GaP (F-43m), perfect screw dislocation, Burgers vector b = 1/2⟨110⟩, ξ = ⟨110⟩, lowest-energy core configuration among those tried, dipole supercell, d_core–core = 19 Å by DFT (r2SCAN) (remark: the same calculation in HSE06 missed its lab check) => highest occupied electronic state referenced to the bulk valence band edge (bulk Eg = 1.85 eV) 0.21 eV, lowest unoccupied state above the bulk valence band maximum, for a bulk band gap of 1.85 eV 1.50 eV
BN (F-43m), 90° Shockley partial, Burgers vector 1/6⟨112⟩, line along ⟨110⟩, glide plane (111), lowest core structure found, dipole array with cores 12 Å apart by dielectric-dependent r2SCAN hybrid on r2SCAN geometries (remark: the same calculation in HSE06 missed its lab check) => highest occupied electronic state of the two cores, referenced to the bulk valence band edge (bulk Eg = 6.68 eV) 1.87 eV, lowest empty electronic level of the two cores, referenced to the bulk Ev (Eg,bulk = 6.68 eV) 4.13 eV
InAs (F-43m), 90° Shockley partial, Burgers vector 1/6⟨112⟩, line along ⟨110⟩, glide plane (111), core structure: glide set, with the single-period reconstruction, dipole array with cores 21 Å apart by LAK on r2SCAN geometries (remark: the same calculation in HSE06 missed its lab check; a filled level lies in the conduction band, which a lone core would probably empty) => highest occupied electronic state of the two cores, referenced to the bulk valence band edge (bulk Eg = 0.26 eV) 0.40 eV, lowest empty electronic level of the two cores, referenced to the bulk Ev (Eg,bulk = 0.26 eV) 0.55 eV
ZnSe (F-43m), perfect screw dislocation, Burgers vector 1/2⟨110⟩, line along ⟨110⟩, core structure: shuffle set, in the middle of a six-membered ring, dipole array with cores 20 Å apart by dielectric-dependent r2SCAN hybrid on r2SCAN geometries (remark: the same calculation in HSE06 missed its lab check) => highest occupied electronic state referenced to the bulk valence band edge (bulk Eg = 2.83 eV) 0.14 eV, lowest unoccupied state above the bulk valence band maximum, for a bulk band gap of 2.83 eV 2.66 eV
AlN (P6_3mc), threading mixed (a+c) dislocation, b = 1/3⟨11-23⟩, line direction [0001], slip plane (1-100), lowest-energy core found, dislocation dipole with 17 Å core separation by DFT (r2SCAN) (remark: the same calculation in HSE06 missed its lab check) => highest occupied electronic state of the two cores, referenced to the bulk valence band edge (bulk Eg = 4.91 eV) 0.74 eV, lowest empty electronic level of the two cores, referenced to the bulk Ev (Eg,bulk = 4.91 eV) 4.04 eV
GaSb (F-43m), Lomer edge dislocation, Burgers vector 1/2⟨110⟩, line along ⟨110⟩, glide plane (001), core structure: 5/7 ring, dipole array with cores 22 Å apart by HSE06 on r2SCAN geometries (remark: this method missed its lab check; the cell has little or no gap, so it may not be converged; an electronic state is unsure; the crystal between the cell's cores is strongly sheared) => highest occupied electronic state of the two cores, referenced to the bulk valence band edge (bulk Eg = 0.78 eV) 0.16 eV, lowest empty electronic level of the two cores, referenced to the bulk Ev (Eg,bulk = 0.78 eV) 0.26 eV
InP (F-43m), 90° Shockley partial, Burgers vector 1/6⟨112⟩, line along ⟨110⟩, glide plane (111), core structure: glide set, with the double-period reconstruction, dipole array with cores 20 Å apart by DFT (r2SCAN) (remark: the same calculation in HSE06 missed its lab check) => highest occupied electronic state of the two cores, referenced to the bulk valence band edge (bulk Eg = 1.03 eV) 0.47 eV, lowest empty electronic level of the two cores, referenced to the bulk Ev (Eg,bulk = 1.03 eV) 1.04 eV
C (Fd-3m), 30° Shockley partial, Burgers vector 1/6⟨112⟩, line along ⟨110⟩, glide plane (111), core structure: shuffle set, without the glide set's core column, dipole array with cores 12 Å apart by DFT (r2SCAN) (remark: the same calculation in HSE06 missed its lab check) => highest occupied electronic state referenced to the bulk valence band edge (bulk Eg = 4.38 eV) 0.46 eV, lowest unoccupied state above the bulk valence band maximum, for a bulk band gap of 4.38 eV 2.23 eV
AlSb (F-43m), 30° Shockley partial, Burgers vector 1/6⟨112⟩, line along ⟨110⟩, glide plane (111), core structure: glide set, with its core atoms paired along the line, dipole array with cores 21 Å apart by HSE06 on r2SCAN geometries (remark: this method missed its lab check) => highest occupied electronic state of the two cores, referenced to the bulk valence band edge (bulk Eg = 1.79 eV) 0.14 eV, lowest empty electronic level of the two cores, referenced to the bulk Ev (Eg,bulk = 1.79 eV) 1.35 eV
AlAs (F-43m), 90° Shockley partial, Burgers vector 1/6⟨112⟩, line along ⟨110⟩, glide plane (111), core structure: glide set, with the single-period reconstruction, dipole array with cores 20 Å apart by HSE06 on r2SCAN geometries (remark: this method missed its lab check; the cell has little or no gap, so it may not be converged; bands overlap or are partly filled) => highest occupied electronic state of the two cores, referenced to the bulk valence band edge (bulk Eg = 2.09 eV) 0.94 eV, lowest empty electronic level of the two cores, referenced to the bulk Ev (Eg,bulk = 2.09 eV) 0.98 eV
Ge (Fd-3m), perfect 60° dislocation, Burgers vector 1/2⟨110⟩, line along ⟨110⟩, glide plane (111), core structure: glide set, with a 5/7 ring and a single period, dipole array with cores 20 Å apart by HSE06 on r2SCAN geometries (remark: this method missed its lab check; the cell has little or no gap, so it may not be converged; bands overlap or are partly filled) => highest occupied electronic state referenced to the bulk valence band edge (bulk Eg = 0.77 eV) 0.02 eV, lowest unoccupied state above the bulk valence band maximum, for a bulk band gap of 0.77 eV 0.12 eV
BP (F-43m), Frank partial of interstitial type, Burgers vector 1/3⟨111⟩, line along ⟨110⟩, fault plane (111), core structure: 5/7 ring, with every atom fourfold, dipole array with cores 16 Å apart by HSE06 on r2SCAN geometries (remark: this method missed its lab check; the cell has little or no gap, so it may not be converged; an electronic state is unsure) => highest occupied electronic state of the two cores, referenced to the bulk valence band edge (bulk Eg = 1.96 eV) 0.59 eV, lowest empty electronic level of the two cores, referenced to the bulk Ev (Eg,bulk = 1.96 eV) 0.97 eV
ZnO (P6_3mc), threading edge (a-type) dislocation, Burgers vector 1/3⟨11-20⟩, line along [0001], glide plane (1-100), core structure: 8 ring, dipole array with cores 18 Å apart by dielectric-dependent r2SCAN hybrid on r2SCAN geometries (remark: the same calculation in HSE06 missed its lab check) => highest occupied electronic state referenced to the bulk valence band edge (bulk Eg = 3.36 eV) 0.20 eV, lowest unoccupied state above the bulk valence band maximum, for a bulk band gap of 3.36 eV 3.27 eV
SiC (P63mc), threading edge (a-type) dislocation, 4H polytype, Burgers vector 1/3⟨11-20⟩, line along [0001], glide plane (1-100), lowest core structure found, dipole array with cores 11 Å apart by HSE06 on r2SCAN geometries (remark: this method missed its lab check) => highest occupied electronic state of the two cores, referenced to the bulk valence band edge (bulk Eg = 3.14 eV) 0.43 eV, lowest empty electronic level of the two cores, referenced to the bulk Ev (Eg,bulk = 3.14 eV) 2.33 eV
AlP (F-43m), Lomer edge dislocation, Burgers vector 1/2⟨110⟩, line along ⟨110⟩, glide plane (001), core structure: 5/7 ring, dipole array with cores 19 Å apart by HSE06 on r2SCAN geometries (remark: this method missed its lab check; the crystal between the cell's cores is strongly sheared) => highest occupied electronic state of the two cores, referenced to the bulk valence band edge (bulk Eg = 2.28 eV) 0.94 eV, lowest empty electronic level of the two cores, referenced to the bulk Ev (Eg,bulk = 2.28 eV) 2.06 eV